* GaYSrO$_{4}$ in No. 107, under 16 GPa pressure: PET-MAD-S 1.6 (machine-learned potential) volume 11.5 Å³/atom